First-principles data

When a pair of neutral Ni and Sn atoms in vacuum (lowest electronic state found, relative to the separate atoms) is calculated with scalar-relativistic LDA (remark: not checked against measurements), the interatomic potential at 0.3 Å is 8707.9 eV, the interatomic potential at 0.35 Å is 5855.5 eV, the interatomic potential at 0.4 Å is 4079.7 eV, the interatomic potential at 0.45 Å is 2940.5 eV, the interatomic potential at 0.5 Å is 2105.9 eV and the interatomic potential at 0.6 Å is 1113.0 eV.
We ran scalar-relativistic r²SCAN on a pair of neutral Ne and I atoms in vacuum (lowest electronic state found, relative to the separate atoms) (remark: not checked against measurements) and found that its interatomic potential at 0.2 Å is 9509.9 eV, its interatomic potential at 0.25 Å is 5859.6 eV, its interatomic potential at 0.3 Å is 3885.1 eV, its interatomic potential at 0.35 Å is 2712.7 eV, its interatomic potential at 0.4 Å is 1937.1 eV and its interatomic potential at 0.45 Å is 1399.6 eV.
When a pair of neutral Na and Tl atoms in vacuum (lowest electronic state found, relative to the separate atoms) is calculated with scalar-relativistic ωB97M-V (remark: not checked against measurements; lacks spin-orbit coupling, which matters here), the interatomic potential at 0.9 Å is 181.7 eV, the interatomic potential at 1 Å is 118.7 eV, the interatomic potential at 1.1 Å is 76.81 eV, the interatomic potential at 1.2 Å is 50.22 eV, the interatomic potential at 1.3 Å is 33.33 eV and the interatomic potential at 1.4 Å is 22.49 eV.
We ran scalar-relativistic LDA on a pair of neutral Ne and P atoms in vacuum (lowest electronic state found, relative to the separate atoms) (remark: not checked against measurements) and found that its interatomic potential at 0.8 Å is 85.18 eV, its interatomic potential at 0.9 Å is 50.45 eV, its interatomic potential at 1 Å is 30.77 eV, its interatomic potential at 1.1 Å is 19.37 eV, its interatomic potential at 1.2 Å is 12.61 eV and its interatomic potential at 1.3 Å is 8.503 eV.
When a pair of neutral Zr and Te atoms in vacuum (lowest electronic state found, relative to the separate atoms) is calculated with scalar-relativistic LDA (remark: not checked against measurements), the interatomic potential at 0.35 Å is 8193.6 eV, the interatomic potential at 0.4 Å is 5615.2 eV, the interatomic potential at 0.45 Å is 4010.7 eV, the interatomic potential at 0.5 Å is 2977.0 eV, the interatomic potential at 0.6 Å is 1719.1 eV and the interatomic potential at 0.7 Å is 1009.5 eV.
When a pair of neutral H and Xe atoms in vacuum (lowest electronic state found, relative to the separate atoms) is calculated with scalar-relativistic ωB97M-V (remark: not checked against measurements), the interatomic potential at 1.2 Å is 7.403 eV, the interatomic potential at 1.3 Å is 5.228 eV, the interatomic potential at 1.4 Å is 3.763 eV, the interatomic potential at 1.5 Å is 2.754 eV, the interatomic potential at 1.6 Å is 2.045 eV and the interatomic potential at 1.8 Å is 1.170 eV.
When an isolated pair of neutral Ni and Ru atoms (lowest electronic state found, relative to the separate atoms) is calculated with scalar-relativistic r²SCAN (remark: not checked against measurements), the interatomic potential at 0.7 Å is 550.4 eV, the interatomic potential at 0.8 Å is 311.9 eV, the interatomic potential at 0.9 Å is 183.8 eV, the interatomic potential at 1 Å is 110.3 eV, the interatomic potential at 1.1 Å is 66.19 eV and the interatomic potential at 1.2 Å is 39.28 eV.
We ran scalar-relativistic CCSD(T) on a pair of neutral N and Tl atoms in vacuum (lowest electronic state found, relative to the separate atoms) (remark: not checked against measurements) and found that its interatomic potential at 0.2 Å is 8914.8 eV, its interatomic potential at 0.25 Å is 5544.2 eV, its interatomic potential at 0.3 Å is 3611.5 eV, its interatomic potential at 0.35 Å is 2432.8 eV, its interatomic potential at 0.4 Å is 1702.5 eV and its interatomic potential at 0.45 Å is 1228.8 eV.
When an isolated pair of neutral Ge and As atoms (lowest electronic state found, relative to the separate atoms) is calculated with scalar-relativistic r²SCAN (remark: not checked against measurements), the interatomic potential at 0.6 Å is 935.0 eV, the interatomic potential at 0.7 Å is 543.2 eV, the interatomic potential at 0.8 Å is 304.8 eV, the interatomic potential at 0.9 Å is 178.1 eV, the interatomic potential at 1 Å is 108.3 eV and the interatomic potential at 1.1 Å is 67.57 eV.
When a pair of neutral Ar and Cu atoms in vacuum (lowest electronic state found, relative to the separate atoms) is calculated with scalar-relativistic MP2 (remark: not checked against measurements), the interatomic potential at 0.5 Å is 1007.3 eV, the interatomic potential at 0.6 Å is 544.9 eV, the interatomic potential at 0.7 Å is 300.7 eV, the interatomic potential at 0.8 Å is 176.0 eV, the interatomic potential at 0.9 Å is 108.9 eV and the interatomic potential at 1 Å is 69.85 eV.
When a pair of neutral Zn and Pd atoms in vacuum (lowest electronic state found, relative to the separate atoms) is calculated with scalar-relativistic MP2 (remark: not checked against measurements), the interatomic potential at 1.2 Å is 57.79 eV, the interatomic potential at 1.3 Å is 36.05 eV, the interatomic potential at 1.4 Å is 21.95 eV, the interatomic potential at 1.5 Å is 12.98 eV, the interatomic potential at 1.6 Å is 7.301 eV and the interatomic potential at 1.8 Å is 1.480 eV.
We ran scalar-relativistic MP2 on a pair of neutral Nb and Te atoms in vacuum (lowest electronic state found, relative to the separate atoms) (remark: not checked against measurements) and found that its interatomic potential at 0.8 Å is 614.0 eV, its interatomic potential at 0.9 Å is 385.6 eV, its interatomic potential at 1 Å is 252.5 eV, its interatomic potential at 1.1 Å is 169.0 eV, its interatomic potential at 1.2 Å is 113.7 eV and its interatomic potential at 1.3 Å is 76.66 eV.
When an isolated pair of neutral Cr and Ni atoms (lowest electronic state found, relative to the separate atoms) is calculated with scalar-relativistic r²SCAN (remark: not checked against measurements), the interatomic potential at 1.2 Å is 22.09 eV, the interatomic potential at 1.3 Å is 12.69 eV, the interatomic potential at 1.4 Å is 7.069 eV, the interatomic potential at 1.5 Å is 3.691 eV, the interatomic potential at 1.6 Å is 1.669 eV and the interatomic potential at 1.8 Å is -0.249 eV.
When a pair of neutral Si and Pd atoms in vacuum (lowest electronic state found, relative to the separate atoms) is calculated with scalar-relativistic PBE0 (remark: not checked against measurements), the interatomic potential at 0.2 Å is 11490.0 eV, the interatomic potential at 0.25 Å is 7046.7 eV, the interatomic potential at 0.3 Å is 4645.3 eV, the interatomic potential at 0.35 Å is 3238.0 eV, the interatomic potential at 0.4 Å is 2294.9 eV and the interatomic potential at 0.45 Å is 1641.5 eV.
We ran scalar-relativistic r²SCAN on a pair of neutral Be and K atoms in vacuum (lowest electronic state found, relative to the separate atoms) (remark: not checked against measurements) and found that its interatomic potential at 2.2 Å is 1.070 eV, its interatomic potential at 2.4 Å is 0.551 eV, its interatomic potential at 2.6 Å is 0.182 eV, its interatomic potential at 2.8 Å is -0.125 eV and its interatomic potential at 3 Å is -0.290 eV.
When a pair of neutral Na and Sn atoms in vacuum (lowest electronic state found, relative to the separate atoms) is calculated with scalar-relativistic r²SCAN (remark: not checked against measurements; the basis may hold a barely bound electron too tightly), the interatomic potential at 0.2 Å is 9926.7 eV.
We ran scalar-relativistic Hartree-Fock on an isolated pair of neutral He and Tc atoms (lowest electronic state found, relative to the separate atoms) (remark: not checked against measurements) and found that its interatomic potential at 0.3 Å is 780.8 eV, its interatomic potential at 0.35 Å is 553.7 eV, its interatomic potential at 0.4 Å is 397.3 eV, its interatomic potential at 0.45 Å is 288.5 eV, its interatomic potential at 0.5 Å is 212.4 eV and its interatomic potential at 0.6 Å is 120.5 eV.
We ran scalar-relativistic Hartree-Fock on a pair of neutral Rh and Pt atoms in vacuum (lowest electronic state found, relative to the separate atoms) (remark: not checked against measurements; lacks spin-orbit coupling, which matters here) and found that its interatomic potential at 1.8 Å is 6.864 eV, its interatomic potential at 2 Å is 2.794 eV and its interatomic potential at 2.2 Å is 0.797 eV.
When a pair of neutral Zn and Pt atoms in vacuum (lowest electronic state found, relative to the separate atoms) is calculated with scalar-relativistic CCSD(T) (remark: not checked against measurements; lacks spin-orbit coupling, which matters here; less sure, as one determinant describes the pair poorly), the interatomic potential at 2.2 Å is -1.452 eV.
We ran scalar-relativistic LDA on a pair of neutral Mn and Tc atoms in vacuum (lowest electronic state found, relative to the separate atoms) (remark: not checked against measurements) and found that its interatomic potential at 0.25 Å is 10902.4 eV, its interatomic potential at 0.3 Å is 7098.7 eV, its interatomic potential at 0.35 Å is 4738.6 eV, its interatomic potential at 0.4 Å is 3300.9 eV, its interatomic potential at 0.45 Å is 2360.7 eV and its interatomic potential at 0.5 Å is 1726.3 eV.
When a pair of neutral Pd and Os atoms in vacuum (lowest electronic state found, relative to the separate atoms) is calculated with scalar-relativistic PBE0 (remark: not checked against measurements), the interatomic potential at 0.9 Å is 409.1 eV and the interatomic potential at 1 Å is 246.4 eV.
We ran scalar-relativistic CCSD(T) on an isolated pair of neutral Zr and Hg atoms (lowest electronic state found, relative to the separate atoms) (remark: not checked against measurements) and found that its interatomic potential at 2.6 Å is 0.330 eV and its interatomic potential at 2.8 Å is 0.048 eV.
When a pair of neutral Ga and Xe atoms in vacuum (lowest electronic state found, relative to the separate atoms) is calculated with scalar-relativistic ωB97M-V (remark: not checked against measurements), the interatomic potential at 2.2 Å is 2.760 eV, the interatomic potential at 2.4 Å is 1.428 eV, the interatomic potential at 2.6 Å is 0.713 eV, the interatomic potential at 2.8 Å is 0.329 eV, the interatomic potential at 3 Å is 0.126 eV and the interatomic potential at 3.25 Å is 0.007 eV.
We ran scalar-relativistic PBE0 on a pair of neutral Ti and Xe atoms in vacuum (lowest electronic state found, relative to the separate atoms) (remark: not checked against measurements) and found that its interatomic potential at 1.2 Å is 85.69 eV, its interatomic potential at 1.3 Å is 59.97 eV, its interatomic potential at 1.4 Å is 42.15 eV, its interatomic potential at 1.5 Å is 29.75 eV, its interatomic potential at 1.6 Å is 20.84 eV and its interatomic potential at 1.8 Å is 10.28 eV.